Computed values

- C2221 Y3TaO7(100) on Fd-3m Gd2Sn2O7(110): r²SCAN+rVV10 work of separation 2.85 J/m², minimum distance across the interface d_min 2.01 Å, interface dipole potential -0.581 eV
- cubic SrN₂O₆(110) with a trigonal Si₃N₄(101̄0) overlayer: r²SCAN+rVV10 work of separation 1.40 J/m², minimum distance across the interface d_min 1.71 Å, interface dipole potential -0.126 eV
- cubic LaSb(100) with a tetragonal Sn(110) overlayer: r²SCAN+rVV10 work of separation 0.887 J/m², minimum distance across the interface d_min 2.96 Å, work function of Sn minus that of LaSb 0.659 eV
- cubic V₃Si(100) with a L10 NbIr(100) overlayer, fit 2: r²SCAN+rVV10 work of separation 5.15 J/m², minimum distance across the interface d_min 2.28 Å, work function of NbIr minus that of V₃Si 0.823 eV
- rhombohedral Al₂O₃(112̄3) with a rhombohedral KLaO₂(101̄4) overlayer, fit 2: r²SCAN+rVV10 work of separation 1.97 J/m², minimum distance across the interface d_min 1.74 Å, interface dipole potential -2.22 eV
- Pm-3m ScAl3(100) on Pm-3m AuZn(110): r²SCAN+rVV10 work of separation 2.47 J/m², minimum distance across the interface d_min 2.49 Å, work function of ScAl₃ minus that of AuZn -1.10 eV
- Pm-3m Sc3InN(100) on P-421m BaS3(001): r²SCAN+rVV10 (remark: this method failed a lab check: work of separation) work of separation 4.03 J/m²
- hexagonal Mg(0001) with a kagome CoSn(101̄0) overlayer, fit 4: r²SCAN+rVV10 work of separation 2.23 J/m², minimum distance across the interface d_min 2.60 Å, work function of CoSn minus that of Mg 0.441 eV
- P2/c NiWO4(010) on P2/c ZnWO4(010): r²SCAN+rVV10 work of separation 1.17 J/m², minimum distance across the interface d_min 2.24 Å, interface dipole potential 0.243 eV
- cubic GaAs(111)B with a cubic Na₂Se(111) overlayer, fit 2: r²SCAN+rVV10 work of separation 0.765 J/m², minimum distance across the interface d_min 2.35 Å, interface dipole potential -1.85 eV
- chalcopyrite CuBS₂(103) with a trigonal GeO₂(101̄0) overlayer: r²SCAN+rVV10 work of separation 1.09 J/m², minimum distance across the interface d_min 1.33 Å, interface dipole potential 1.23 eV
- perovskite CaSnO₃(010) with a bcc W(110) overlayer, fit 3: r²SCAN+rVV10 (remark: this method failed a lab check: work of separation) work of separation 3.11 J/m²
- P21/c LaTaO4(100) on Pnma YScO3(100): r²SCAN+rVV10 work of separation 1.53 J/m², minimum distance across the interface d_min 2.27 Å, interface dipole potential -0.604 eV
- rhombohedral Pt₃Te₄(0001) with a hexagonal YGa₂(112̄0) overlayer: r²SCAN+rVV10 work of separation 1.35 J/m², minimum distance across the interface d_min 2.65 Å, work function of YGa₂ minus that of Pt₃Te₄ -0.413 eV
- Pm-3m MgPd(110) on Fm-3m Al(110), fit 3: r²SCAN+rVV10 work of separation 2.27 J/m², minimum distance across the interface d_min 2.42 Å, work function of MgPd minus that of Al 0.0229 eV
- cubic YH₂(110) with an orthorhombic PtSi(101) overlayer: r²SCAN+rVV10 work of separation 2.17 J/m², minimum distance across the interface d_min 1.69 Å, work function of PtSi minus that of YH₂ 3.37 eV
- P63/mcm Hf5Si3(0001) on I4/mcm TlInSe2(100): r²SCAN+rVV10 (remark: this method failed a lab check: work of separation) work of separation 2.16 J/m²
- C2/c VS4(11-1) on P63mc BeO(10-10): r²SCAN+rVV10 work of separation 0.338 J/m², minimum distance across the interface d_min 2.54 Å, interface dipole potential -0.328 eV
- tetragonal Ti₂N(210) with a body-centered tetragonal In(101) overlayer, fit 3: r²SCAN+rVV10 work of separation 2.58 J/m², minimum distance across the interface d_min 2.59 Å, work function of In minus that of Ti₂N -0.0641 eV
- cubic Ge(110) with an orthorhombic Ca₂SiO₄(100) overlayer: r²SCAN+rVV10 work of separation 0.669 J/m², minimum distance across the interface d_min 1.96 Å, interface dipole potential -2.14 eV
- Pnma BeAl2O4(100) on P63mc BeO(10-10): r²SCAN+rVV10 work of separation 3.17 J/m², minimum distance across the interface d_min 1.64 Å, interface dipole potential -0.0355 eV
- tetragonal TaAs(103) with a tetragonal NbAs(103) overlayer: r²SCAN+rVV10 work of separation 2.17 J/m², minimum distance across the interface d_min 2.65 Å, work function of NbAs minus that of TaAs 0.0301 eV
- hexagonal BaAgSb(101̄2) with a monoclinic Nb₂Se(100) overlayer: r²SCAN+rVV10 (remark: this method failed a lab check: work of separation) work of separation 1.20 J/m²
- I4/m Ba2CaWO6(112) on Imma Zn2SnO4(010) [spinel (110)]: r²SCAN+rVV10 work of separation 1.99 J/m², minimum distance across the interface d_min 2.02 Å, interface dipole potential -0.647 eV
- cubic KHgF₃(110) with a perovskite YScO₃(100) overlayer: r²SCAN+rVV10 work of separation 1.84 J/m², minimum distance across the interface d_min 1.98 Å, interface dipole potential 0.838 eV
- hexagonal CdSe(112̄0) with a SiO₂(100) [P4₁2₁2] overlayer: r²SCAN+rVV10 work of separation 1.04 J/m², minimum distance across the interface d_min 2.15 Å, interface dipole potential 2.46 eV
- P-3m1 Ge2Sb2Te5(0001) on R-3m RbDyS2(0001): r²SCAN+rVV10 work of separation 0.267 J/m², minimum distance across the interface d_min 3.83 Å, interface dipole potential 2.32 eV
- rhombohedral RbPrSe₂(0001) with a cubic BaF₂(111) overlayer: r²SCAN+rVV10 work of separation 0.269 J/m², minimum distance across the interface d_min 2.97 Å, interface dipole potential 1.10 eV
- c-BN(100) with a tetragonal Sr₂TiO₄(001) overlayer: r²SCAN+rVV10 work of separation 2.00 J/m², minimum distance across the interface d_min 1.39 Å, interface dipole potential -3.32 eV
- P21/c HfO2(11-1) on I-42d AgInTe2(001): r²SCAN+rVV10 work of separation 0.441 J/m², minimum distance across the interface d_min 2.12 Å, interface dipole potential -1.12 eV
- I-42m Cu2ZnSiTe4(103) on C2/m Al2O3(100): r²SCAN+rVV10 work of separation 0.272 J/m², minimum distance across the interface d_min 2.10 Å, interface dipole potential 0.264 eV
- orthorhombic AlGaN₂(100) [wurtzite (11-20)] with a monoclinic MoO₂(101̄) overlayer: r²SCAN+rVV10 (remark: this method failed a lab check: work of separation) work of separation 2.18 J/m²